- elementary step *C2H5 → *C2H4 + *H over Sc/Si-terminated ScSi(010) (lattice parameters ordered c < a < b): optB88-vdW//rev-vdW-DF2 (remark: the same calculation in rev-vdW-DF2 missed its lab check) activation barrier from the adsorbed reactant 0.85 eV